Calculated properties

crystal; system; theory; remark; result
amorphous Ga-Zn mixed oxide with a molar Ga-to-Zn ratio of 5:1; "metal with a share of the trapped electrons at interstitial H (charge -1; with two electrons trapped on metals)"; r2SCAN ΔSCF; "not checked against measurements; a learned potential made the glass; some sites may ionize in a larger cell; some sites include a lasting rearrangement of the glass; most sites are probably less stable than at charge +1"; 1σ of the Ga 2p CLS (N = 12 sites with Ga as that atom) 0.32 eV
amorphous-phase Ga₂O₃; metal atom (of those within 4 Å) whose 1s level changes most at an O vacancy (charge +2); r2SCAN ΔSCF; "not checked against measurements; a learned potential made the glass; some sites aren't minima in HSE06; some sites include a lasting rearrangement of the glass"; 1σ of the Ga 2p CLS (N = 16 sites with Ga as that atom) 0.45 eV
melt-quenched amorphous InGaZnO₄ (quench rate 270 K/ps); metal atom (of those within 4 Å) whose 1s level changes most at interstitial H (charge +1); r2SCAN ΔSCF; "not checked against measurements; a learned potential made the glass; some sites include a lasting rearrangement of the glass"; "1σ of the Ga 2p CLS (N = 12 sites with Ga as that atom) 0.21 eV; 1σ of the In 3d CLS (N = 8 sites with In as that atom) 0.25 eV; 1σ of the Zn 2p CLS (N = 12 sites with Zn as that atom) 0.30 eV"
amorphous multicomponent oxide with In, Ga and Zn cations in a mole ratio of 1:4:1; "metal with a share of the trapped electrons at an O vacancy holding one H (charge -1; with two electrons trapped on metals)"; HSE06 ΔSCF on r2SCAN geometries; "not checked against measurements; a learned potential made the glass; some sites may ionize in a larger cell; some sites include a lasting rearrangement of the glass; most sites are probably less stable than at charge +1"; 1σ of the Ga 2p CLS (N = 7 sites with Ga as that atom) 0.41 eV